Within PET-OMat-S (machine-learned potential), HgAl₂PbBr₄ (C2/m, monoclinic) is found to have a formation enthalpy of -0.6 eV atom⁻¹. Within hybrid DFT (HSE06), HfVWSi6 (Fmm2) (remark: doubtful: it includes the strain energy of another functional's geometry) is found to have a formation enthalpy of -0.3 eV atom⁻¹. Within DFT-PBEsol, Sr₄GeS₅ (I4/mmm, tetragonal) is found to have a formation enthalpy of -1.8 eV atom⁻¹. HfTaNbAu (F-43m, cubic) was studied in DFT (r2SCAN), where its formation enthalpy equals -0.1 eV atom⁻¹. In₂Ga₂N₃As (Cm, monoclinic) was studied in hybrid DFT (HSE06), where its formation enthalpy equals 0.0 eV atom⁻¹. Within DFT (r2SCAN), KLiTe (P-6m2, hexagonal) is found to have a formation enthalpy of -1.2 eV atom⁻¹. Within optB88-vdW, Ti₂PdTe₃Se₃ (R3, rhombohedral) is found to have a formation enthalpy of -0.8 eV atom⁻¹. CsGaS2 (C2) was studied in DFT (r2SCAN), where its formation enthalpy equals -1.3 eV atom⁻¹. Ni₂Co₃ (I4/mmm, tetragonal) was studied in DFT (LDA), where its formation enthalpy equals 0.1 eV atom⁻¹. MgAg₂SnTe₄ (I-42m, tetragonal) was studied in TPSS (remark: doubtful: it includes the strain energy of another functional's geometry), where its formation enthalpy equals -0.3 eV atom⁻¹. LiBeN (P21/c) was studied in DFT-PBEsol, where its formation enthalpy equals -0.9 eV atom⁻¹. Hf₂Cl₄IBr₃ (P1, triclinic) was studied in rVV10, where its formation enthalpy equals -1.8 eV atom⁻¹.